First-principles data

With r2SCAN, we obtain for the (11-20) surface of HfNbWC3 (space group P3m1) (6.3 Å film) an avg. NN distance rNN of 2.087 Å, a slab thickness d between the centres of the outermost atoms of 4.739 Å and a shortest interatomic contact of 2.002 Å.

With r2SCAN, we obtain for the (010) surface of SrZn2Al5 (space group Immm) (11.0 Å film) an avg. NN distance rNN of 2.644 Å, a slab thickness d between the centres of the outermost atoms of 9.993 Å and a shortest interatomic contact of 2.483 Å.

With r2SCAN, we obtain for the (010) surface plane of PdNi₂P (space group Cmcm) (8.3 Å film) an avg. NN distance rNN of 2.256 Å, a slab thickness d between the centres of the outermost atoms of 7.197 Å and a shortest interatomic contact of 2.173 Å.

Calculations on the (110) surface plane of Heusler ErAu₂In (4.9 Å film) with PBEsol yield an avg. NN distance rNN of 2.898 Å, a slab thickness d between the centres of the outermost atoms of 2.532 Å and a shortest interatomic contact of 2.891 Å.

Calculations on the (101) surface of YGa6 (space group P4/nbm) (4.6 Å film) with PBEsol yield an avg. NN distance rNN of 2.518 Å, a slab thickness d between the centres of the outermost atoms of 4.514 Å and a shortest interatomic contact of 2.389 Å.

With PBEsol, we obtain for a (100) film of WIr3 (about 9 Å thick ({0001} on the underlying hexagonal axes), with Ni for the outermost Ir) an avg. NN distance rNN of 2.517 Å, a thickness excluding van der Waals radii of 6.187 Å and a distance from a substituted site to the nearest host atom in the film of 2.469 Å.

With HSE06, we obtain for the (001) surface plane of Al₂O₃ (space group P2₁/c) (10.1 Å film) an avg. NN distance rNN of 1.755 Å, a slab thickness d between the centres of the outermost atoms of 11.13 Å and a shortest interatomic contact of 1.709 Å.

Calculations on the (101) surface plane of tetragonal U₃Si (4.8 Å film) with r2SCAN yield an avg. NN distance rNN of 2.663 Å, a slab thickness d between the centres of the outermost atoms of 2.954 Å and a shortest interatomic contact of 2.565 Å.

With r2SCAN, we obtain for the (110) surface plane of YNb₂Ru₃ (space group P4/mmm) (6.7 Å film) an avg. NN distance rNN of 2.679 Å, a slab thickness d between the centres of the outermost atoms of 5.337 Å and a shortest interatomic contact of 2.527 Å.

Calculations on a film with its surfaces parallel to the (110) planes of Ta₈Rh (about 14 Å thick, with Mo for the outermost Ta) with PBEsol yield an avg. NN distance rNN of 2.698 Å, a thickness excluding van der Waals radii of 11.17 Å and a distance from a substituted site to the nearest host atom in the film of 2.618 Å.

With r2SCAN, we obtain for the (110) surface of CuAl4 (space group I4/mmm) (4.0 Å film) an avg. NN distance rNN of 2.638 Å, a slab thickness d between the centres of the outermost atoms of 2.094 Å and a shortest interatomic contact of 2.525 Å.

With r2SCAN, we obtain for the (100) surface plane of Mn₂CoAl₂B₂ (space group Cmmm) (5.7 Å film) an avg. NN distance rNN of 2.117 Å and a shortest interatomic contact of 1.753 Å.

Calculations on the (001) surface plane of Pt₂GaSi (space group P2₁/m) (12.5 Å film) with r2SCAN yield an avg. NN distance rNN of 2.436 Å, a slab thickness d between the centres of the outermost atoms of 11.27 Å and a shortest interatomic contact of 2.383 Å.

With PBEsol, we obtain for the (001) surface plane of ErVO₄ (space group I4₁/a) (5.5 Å film) an avg. NN distance rNN of 1.796 Å, a slab thickness d between the centres of the outermost atoms of 4.531 Å and a shortest interatomic contact of 1.683 Å.

With r2SCAN, we obtain for the (110) surface plane of ScTiNi₂ (space group P4/mmm) (8.5 Å film) an avg. NN distance rNN of 2.467 Å, a slab thickness d between the centres of the outermost atoms of 6.699 Å and a shortest interatomic contact of 2.379 Å.

With PBEsol, we obtain for a film with its surfaces parallel to the (001) planes of Pd₂Au₅Ag₂ (about 8 Å thick (on the ordered crystal's own axes), with Zn for the outermost Au) an avg. NN distance rNN of 2.598 Å, a thickness excluding van der Waals radii of 6.334 Å and a distance from a substituted site to the nearest host atom in the film of 2.492 Å.

With r2SCAN, we obtain for the (110) surface plane of rock-salt InAs (12.0 Å film) an avg. NN distance rNN of 2.752 Å, a slab thickness d between the centres of the outermost atoms of 10.15 Å and a shortest interatomic contact of 2.730 Å.

Calculations on the (100) surface plane of Ba₂Bi (space group I4/mmm) (5.2 Å film) with r2SCAN yield an avg. NN distance rNN of 3.520 Å, a slab thickness d between the centres of the outermost atoms of 5.118 Å and a shortest interatomic contact of 3.473 Å.

With HSE06, we obtain for the (010) surface plane of CsLiCdO₂ (space group P-1) (16.9 Å film) an avg. NN distance rNN of 2.238 Å, a slab thickness d between the centres of the outermost atoms of 15.50 Å and a shortest interatomic contact of 1.912 Å.

Calculations on the (100) surface plane of BeZn₄S₅ (space group I-4m2) (7.4 Å film) with PBEsol yield an avg. NN distance rNN of 2.205 Å, a slab thickness d between the centres of the outermost atoms of 6.167 Å and a shortest interatomic contact of 2.042 Å.

Calculations on the (010) surface plane of SrCaAg (space group C2/m) (8.7 Å film) with r2SCAN yield an avg. NN distance rNN of 3.076 Å, a slab thickness d between the centres of the outermost atoms of 6.510 Å and a shortest interatomic contact of 2.915 Å.

With r2SCAN, we obtain for the (110) surface plane of VFe₄Pt₅ (space group P4/mmm) (7.6 Å film) an avg. NN distance rNN of 2.633 Å, a slab thickness d between the centres of the outermost atoms of 5.967 Å and a shortest interatomic contact of 2.595 Å.

With r2SCAN, we obtain for the (100) surface of BeAg2SnTe4 (space group I-42m) (12.1 Å film) an avg. NN distance rNN of 2.605 Å, a slab thickness d between the centres of the outermost atoms of 12.08 Å and a shortest interatomic contact of 2.467 Å.

With HSE06, we obtain for the (100) surface plane of LiSrBi (space group Pnma) (16.2 Å film) an avg. NN distance rNN of 3.004 Å, a slab thickness d between the centres of the outermost atoms of 18.44 Å and a shortest interatomic contact of 2.732 Å.

With PBEsol, we obtain for a film with its surfaces parallel to the (001) planes of MoIrAl (about 11 Å thick ({10-10} on the underlying hexagonal axes), with Cu for the outermost Al) an avg. NN distance rNN of 2.452 Å, a thickness excluding van der Waals radii of 10.03 Å and a distance from a substituted site to the nearest host atom in the film of 2.474 Å.

Calculations on a 2D sheet of MgSnSi₂O₆ (space group R3) (1 layer) with HSE06+D3 yield an avg. NN distance rNN of 1.823 Å, a thickness excluding van der Waals radii of 3.583 Å and a lattice parameter a of 4.744 Å.

With r2SCAN, we obtain for the (11-20) surface plane of Pt₂AgCu₄ (space group R3m) (4.0 Å film) an avg. NN distance rNN of 2.502 Å, a slab thickness d between the centres of the outermost atoms of 2.956 Å and a shortest interatomic contact of 2.360 Å.

Calculations on the (11-20) surface plane of CaZrO₃ (space group R3c) (11.3 Å film) with r2SCAN yield an avg. NN distance rNN of 2.087 Å, a slab thickness d between the centres of the outermost atoms of 10.25 Å and a shortest interatomic contact of 1.947 Å.

Calculations on the (001) surface of LaO3 (space group Cmcm) (8.3 Å film) with r2SCAN yield an avg. NN distance rNN of 1.814 Å, a slab thickness d between the centres of the outermost atoms of 6.390 Å and a shortest interatomic contact of 1.310 Å.

Calculations on a (0001) film of Co3Pd (about 8 Å thick, with Cu for the outermost Pd) with PBEsol yield an avg. NN distance rNN of 2.413 Å, a thickness excluding van der Waals radii of 6.060 Å and a distance from a substituted site to the nearest host atom in the film of 2.500 Å.

With r2SCAN, we obtain for the (11-20) surface plane of Hf₂S₃ (space group R-3) (9.1 Å film) an avg. NN distance rNN of 2.489 Å, a slab thickness d between the centres of the outermost atoms of 8.976 Å and a shortest interatomic contact of 2.417 Å.

Calculations on the (110) surface of Rh8Cu (space group I4/mmm) (16.9 Å film) with r2SCAN yield an avg. NN distance rNN of 2.631 Å, a slab thickness d between the centres of the outermost atoms of 14.98 Å and a shortest interatomic contact of 2.583 Å.